First-principles data

We ran r2SCAN+U on Na2MnSiO4 (Pc) and found that its valence-band separation E_v1 − E_v2 within the VBM spin channel is 0.00 eV. We ran r2SCAN+U on Ba2MnNbO6 (I4/mmm) and found that its valence-band separation E_v1 − E_v2 within the VBM spin channel is 1.05 eV. We ran DFT (r2SCAN) on Li3CeY2Se6 (C2/m) and found that its valence-band separation E_v1 − E_v2 within the VBM spin channel is 1.32 eV and its absolute energy difference between the majority- and minority-spin VBMs is 1.28 eV. We ran DFT (r2SCAN) on EuB2O4 (Pbcn) and found that its valence-band separation E_v1 − E_v2 within the VBM spin channel is 0.00 eV. When Pb2PaBr8 (C2/m) is calculated with r2SCAN+rVV10, the valence-band separation E_v1 − E_v2 within the VBM spin channel is 1.95 eV and the absolute energy difference between the majority- and minority-spin VBMs is 1.96 eV. When EuAl2Se4 (Cccm) is calculated with r2SCAN+rVV10, the valence-band separation E_v1 − E_v2 within the VBM spin channel is 0.00 eV and the absolute energy difference between the majority- and minority-spin VBMs is 2.25 eV. When BaCuCmSe3 (Cmcm) is calculated with r2SCAN+rVV10, the valence-band separation E_v1 − E_v2 within the VBM spin channel is 0.00 eV. When Na3Fe2Se4 (Pnma) is calculated with DFT (r2SCAN), the valence-band separation E_v1 − E_v2 within the VBM spin channel is 0.00 eV. We ran DFT (r2SCAN) on TlMnIO6 (P312) and found that its valence-band separation E_v1 − E_v2 within the VBM spin channel is 0.27 eV. When Tl2MnCl3F (Immm) is calculated with r2SCAN+U+rVV10, the valence-band separation E_v1 − E_v2 within the VBM spin channel is 0.10 eV. When C10H10Cl5FeN2 (Ama2) is calculated with r2SCAN+rVV10, the valence-band separation E_v1 − E_v2 within the VBM spin channel is 0.23 eV. When SrPdNpO6 (P-31c) is calculated with DFT (r2SCAN), the valence-band separation E_v1 − E_v2 within the VBM spin channel is 0.00 eV and the absolute energy difference between the majority- and minority-spin VBMs is 0.15 eV. When Ca2VO3 (Immm) is calculated with r2SCAN+U, the valence-band separation E_v1 − E_v2 within the VBM spin channel is 0.04 eV. We ran r2SCAN+U on Ba4Sn3MoO12 (I4/mmm) and found that its valence-band separation E_v1 − E_v2 within the VBM spin channel is 0.00 eV. We ran r2SCAN+rVV10 on C10H15CuN3O4 (P-1) and found that its valence-band separation E_v1 − E_v2 within the VBM spin channel is 0.20 eV. When ramsdellite MnO2 is calculated with r2SCAN+U, the valence-band separation E_v1 − E_v2 within the VBM spin channel is 0.36 eV. When Li4PbCoO6 (C2) is calculated with r2SCAN+U, the valence-band separation E_v1 − E_v2 within the VBM spin channel is 0.02 eV. We ran r2SCAN+U on Cs2MnF5 (P4/mmm) and found that its valence-band separation E_v1 − E_v2 within the VBM spin channel is 1.38 eV. We ran DFT (r2SCAN) on Na2BaOsO5 (Immm) and found that its valence-band separation E_v1 − E_v2 within the VBM spin channel is 0.05 eV. When LiBiCoF6 (P-31c) is calculated with r2SCAN+U, the valence-band separation E_v1 − E_v2 within the VBM spin channel is 0.00 eV. We ran r2SCAN+rVV10 on Y2In3UTe6 (C2/m) and found that its valence-band separation E_v1 − E_v2 within the VBM spin channel is 0.36 eV. When BaSrMnS3 (Pnma) is calculated with r2SCAN+rVV10, the valence-band separation E_v1 − E_v2 within the VBM spin channel is 0.00 eV. We ran DFT (r2SCAN) on NaLi2BeF6 (C2/c) and found that its valence-band separation E_v1 − E_v2 within the VBM spin channel is 0.00 eV and its absolute energy difference between the majority- and minority-spin VBMs is 0.03 eV. When Sr2CuO2(CO3) (I4/m) is calculated with DFT (r2SCAN), the valence-band separation E_v1 − E_v2 within the VBM spin channel is 0.00 eV.